{"compound": "low cristobalite (SiO₂)", "method": "PBE0", "calculated maximum bandgap in the neighbourhood of the Fermi energy [eV]": 8.278, "calculated occupied-unoccupied gap [eV]": 8.278, "experiment": "SiO2 (quartz, P3121): band gap 9.0 eV (approximate)"}